First-principles data

At the B3LYP-D4/C-PCM level, hydrolysis of the Y–O bond in the Y$_{2}$O$_{3}$ cluster model Y(OH)F(H$_{2}$O)-OY(OH)$_{2}$(H$_{2}$O) by H2O in aqueous solution (3 further explicit waters, in pure water, hydrolysis) (remark: this method missed its lab check; the metal has fewer neighbors than in many solids, so may react far more easily than its film; the metal may hold too few waters; ωB97M-V's barriers on metals are below measured ones; forms with a further bridge, which can be much lower, were left out) shows a Gibbs free energy increase at 25 °C between the two points that define the ωB97M-V barrier of 37.1 kJ/mol.
According to r2SCAN, an In atom (with a share of the trapped electrons; neighbours O at 2.06, 2.11 and 2.24 Å; nearest metal In at 2.79 Å; 4.55 Å from the defect) at interstitial H (charge -1; as a hydroxyl; nearest metals Ga at 2.3 Å, Ga at 2.6 Å, In at 2.6 Å, Ga at 2.7 Å and In at 2.7 Å) in amorphous In-Ga oxide (In:Ga = 1:1) (remark: not checked against measurements; a learned potential made the glass; metals trap two of the electrons, and in HSE06 such forms are almost never as stable as charge +1; includes a lasting rearrangement of the glass; without the cell's charged background, about 0.2 eV higher per unit of positive charge; with the core hole its sign may differ) has an initial-state In 1s core-level binding energy shift relative to the In average in the defect-free film of 0.52 eV and an initial-state In 1s core-level binding energy shift relative to the same atom in the defect-free structure of 0.18 eV.
According to G0W0@ωB97X-D3(BJ)//ωB97X-D3(BJ), gaseous Ru(C6H6)(cod) (name: (benzene)(1,5-cyclooctadiene)ruthenium) (remark: not checked against measurements) has an ionisation energy of occupied level 7, counted from the highest, degenerate levels grouped of 10.7 eV, an ionisation energy of occupied level 8, counted from the highest, degenerate levels grouped of 11.7 eV, an ionisation energy of occupied level 9, counted from the highest, degenerate levels grouped of 11.9 eV, an ionisation energy of occupied level 10, counted from the highest, degenerate levels grouped of 12.1 eV, an ionisation energy of occupied level 11, counted from the highest, degenerate levels grouped of 12.8 eV and an ionisation energy of occupied level 12, counted from the highest, degenerate levels grouped of 13.4 eV.
According to LC-ωPBE-D3(BJ)/SMD//B3LYP-D4, HF cleavage of Si-C in SiF$_{3}$-C$_{2}$H$_{5}$(aq), a cluster model of a low-κ film as made or after plasma (3 further explicit waters, etchant at 1 mol/L, associative path) (remark: this method missed its lab check) has a Gibbs free energy barrier at 25 °C (largest rise from the reactants or any preceding minimum) of 136.7 kJ/mol and a per-bond log10 TST rate (rate in s⁻¹) for 1 M etchant at T = 25 °C of -11.1.
According to r2SCAN+rVV10//rev-vdW-DF2, CH$_{3}$CH(CH$_{3}$)OH(a) → CH$_{3}$CH(CH$_{3}$)O(a) + H(a) on Ru(0001) precovered with 2.9 trimethylenemethane/nm² (1.02 nm² cell, tmm: trimethylenemethane) (remark: the same calculation in rev-vdW-DF2 missed its lab check on clean surfaces' barriers) has an activation barrier relative to the adsorbed reactant of 0.84 eV and an E$_{TS}$ relative to the gas-phase reactant of 0.44 eV.
At the binary-encounter-Bethe (BEB) theory on Hartree-Fock orbitals with an ωB97M-V threshold level, gaseous MgH(NEtMe) (name: (ethylmethylamido)hydridomagnesium) (remark: this method missed its lab check) shows a peak total electron-impact ionisation cross-section of 14.0 Å².
According to PBEsol on r2SCAN geometries, an extra Sb atom in organosilicate glass (SiCOH) with one methyl group to three Si (charge 0, mean over cells' lowest sites) (remark: not checked against measurements; the glass is a bond-switching model) has an insertion energy relative to bulk Sb of 2.31 eV and a formation energy with μ_Sb set to the energy of an isolated Sb atom of -0.79 eV.
At the HSE06 on r2SCAN geometries level, substitutional Be on the Ga site at the Sb-core 90° Shockley partial in cubic gallium antimonide GaSb (space group F$\bar{4}$3m) (Burgers vector 1/6⟨112⟩, line along ⟨110⟩, glide plane (111), core structure: glide set, with the double-period reconstruction, one defect per 17.3 Å of line) (remark: not checked against measurements; an electronic state is unsure) shows a ground-state charge of the core-segregated defect with E$_{F}$ at the middle of the band gap of -1 e and an equilibrium charge state q in the bulk for E$_{F}$ = E$_{VBM}$ + E$_{g}$/2 of -1 e.